DFT results

r2SCAN+rVV10 predicts that an antifluorite beryllium carbide(111) slab has a specific surface energy of 1.74 J m-2.
r²SCAN predicts that Li2Ca3Mg2F12 [I41/acd] has an average volume per atom of 12.3 A^3/atom.
HSE (33% exact exchange) predicts that SnS:Na (N_Na = 10^19.9 cm⁻³, T$_{growth}$ = 700 °C, anion share = 1) has an acceptor energy level of 0.00140 eV.
DD-r2SCANH with spin-orbit coupling gives CaZrTeO$_6$ [P312] a smallest vertical gap relative to the band gap E$_g$, both from DD-r2SCANH of 0.20 eV.
r²SCAN predicts that the (0001) surface of Hf5Pt19 [P-62m] has a specific surface energy of 1.79 J m-2.
r²SCAN gives La$_2$Ir$_2$Al [Cmce] a ΔE$_f$ of -0.85 eV/atom.
r²SCAN predicts that CuAl$_7$As$_8$ [F$\bar{4}$3m] has a magnetic moment per atom of 0.00 Bohr magnetons per atom.
r²SCAN predicts that AcPaO$_4$ [I4$_1$/a] has a magnetic moment per atom of 0.00 Bohr magnetons per atom.
GGA-PBEsol predicts that LiRuGe [P4/nmm] has a theoretical density of 6.23 g/cm3 and a N(E$_F$) of 1.03 per eV per atom.
r²SCAN predicts that a CsCl-type LaAg(111) slab [Pm$\bar{3}$m] has a workfunction of 2.78 eV.
r2SCAN+rVV10 gives YIr3B2 [P6/mmm] a ΔE$_f$ of -0.74 eV/atom.
r²SCAN predicts that a TlHf$_3$S$_6$(0001) slab [P$\bar{6}$2m] has a specific surface energy of 0.02 J m-2.
a learned potential, in random cells that it relaxed and DFT didn't predicts that MgAu$_9$ [P$\bar{3}$m1] (pair: Au Mg) has a MLFF-predicted energy of ordering for MLFF-relaxed structures not relaxed in DFT of 11 meV atom⁻¹.
r2SCAN+D4 predicts that the (001) surface of Hf2N2IBr [P21/m] has a specific surface energy of 0.09 J m-2.
r²SCAN predicts that Si: the Si(001) surface with 1 Al, 2 O and 1 H added, structure f398f0 has an energy relative to the initial configuration of -1.70 eV.
r²SCAN gives a Mg$_2$BeF$_6$(11$\bar{2}$1) slab [P$\bar{3}$1m] a specific surface energy of 0.21 J m-2.
r2SCAN+rVV10 predicts that Ti$_5$Rh$_4$Pb$_2$ [I4/mmm] has a site magnetic moment (max.) of 0.77 μ_B, a μ$_{0M}$ of 0.16 T, a Fermi-level spin polarization magnitude of 2 % and an energy change from FM to the most stable non-FM ordering of 0.2 meV per magnetic atom.
GGA-PBE predicts that a scandium(111) slab [Fm$\bar{3}$m] has a specific surface energy of 1.19 J m-2.
HSE gives Mg4TeS3 [P-6m2] a calculated direct band gap of 1.76 eV.
r²SCAN predicts that La$_3$Ni$_4$ [Immm] has a theoretical density of 7.28 g/cm3, an energy relative to competing phases of 10 meV atom⁻¹, a cohesive energy per atom of 4.60 eV/atom and a N(E$_F$) of 0.82 per eV per atom.
VASP (PBEsol with hybrid band edges) gives CdTe:Cu (N_Cu = 10^18.5 cm⁻³, T$_{growth}$ = 700 °C, anion share = 1) a log10 p (cm^-3) of 17.38, an acceptor energy level of 0.143 eV, a decimal logarithm of the solubility in atoms per cubic centimetre of 18.90 and a supersaturation expressed as a chemical potential difference of -0.0896 eV.
GGA-PBE gives LaRh [Cmcm] a ΔE$_f$ of -0.71 eV/atom. Measurements on it find a formation enthalpy of -113 kJ/mol (298 K, high temperature calorimetry).
r2SCAN+rVV10 predicts that BaPd2 [Imma] has a ΔE$_f$ of -0.42 eV/atom.
r2SCAN+rVV10 gives the (11-1) surface of TiO(SO4) [C2/c] a specific surface energy of 0.63 J m-2.
r2SCAN+rVV10 gives a ScPSe(100) slab [Pnma] an E$_{vac}$ − E$_{VBM}$ of 6.01 eV.
r²SCAN gives KBaCa$_2$Sb$_2$F [P4/nmm] an average volume per atom of 33.4 A^3/atom.
B3LYP-D3(BJ) gives (HF)(H$_2$S)(HOCl) as modeled a max. bond length increase Δd(H–F) of 2.92 pm.
r²SCAN gives K$_2$VO$_2$(PO$_4$) [Pc] a calculated band gap of 3.54 eV.
r²SCAN predicts that Ca₂ErCu₃ [Amm2] (remark: 4f moments left out) has a magnetic moment per atom of 0.00 Bohr magnetons per atom.
Our DFT code (r2SCAN) predicts that CdTe grown at 400 °C and anion share 1 with Cu and S doping concentrations of 10^19.5 and 10^19 cm⁻³ has a log10 p (cm^-3) of 18.82, a log₁₀(compensating charge density/cm⁻³) of 13.73 and a supersaturation expressed as a chemical potential difference of -0.0846 eV.
r2SCAN+rVV10 predicts that Ti$_2$Ta$_2$Hg$_2$C$_3$ [P$\bar{3}$m1] has a calculated band gap of 0.00 eV.
GGA-PBE predicts that L10 NiZn has a ΔE$_f$ of -0.25 eV/atom.